DFT results

Compound; Space group; System; Method; Remark; Energy of substitution [eV]
delafossite YCuO₂; R3̄m; Hf-on-Y substitution (Hf_Y), 1 in 7; r2SCAN; doubtful; 2.02
monoclinic Sc₂GaAlN₄; P2/m; Sn-on-Al substitution (Sn_Al), 1 in 4; PET-MAD-S 1.6 (machine-learned potential); -; 3.36
monoclinic HfSi₂; C2/c; Ca-on-Hf substitution (Ca_Hf), 1 in 10; r2SCAN; -; 1.48
triclinic Zr₇As₄; P1̄; Bi-on-As substitution (Bi_As) (site 4 of 4), 1 in 16; MACE-MPA-0 (machine-learned potential); -; 2.18
rhombohedral BaPtZnIn; R3m; Fe-on-Pt substitution (Fe_Pt), 1 in 8; MACE-MPA-0 (machine-learned potential); -; 2.63
hexagonal ScInS₂; P6₃/mmc; Sb-on-S substitution (Sb_S), 1 in 16; r2SCAN+D3(BJ); doubtful: the cells may differ in a second way, such as a distortion that only some of them made, so their differences needn't come from the stated change; 3.00
triclinic BaCuSbSe₃; P1̄; Mg-on-Sb substitution (Mg_Sb), 1 in 6; PBEsol; -; -2.13
tetragonal LaAgO; P4/nmm; Pb-on-Ag substitution (Pb_Ag), 1 in 8; PBEsol; doubtful; -0.34
trigonal HfCuSn; P31m; Zn-on-Cu substitution (Zn_Cu), 1 in 9; SOGGA; doubtful: it includes the strain energy of another functional's geometry; 0.38
CsZn4P3; P4/mmm; Ba substituting for Cs, 1 in 4; r2SCAN; doubtful; -0.67
orthorhombic Ba₂Cu₄AsSb₃; C222; Cd-on-Sb substitution (Cd_Sb) (4-fold site), 1 in 9; r2SCAN; -; 0.58
Mg4IrZn; I4/m; Ag substituting for Ir, 1 in 10; rev-vdW-DF2; doubtful: it includes the strain energy of another functional's geometry; 0.95